Simulation summary

BaTiO3 (Amm2) (+2% biaxial strain in the (010) plane) was studied in hybrid DFT (HSE06), where its theoretical minimum direct energy gap equals 4.058 eV. Measurements on unstrained BaTiO3 (tetragonal, P4mm) find a smallest direct gap of 3.13 eV (single crystal, 298 K, from k^2 extrapolation, optical absorption edge).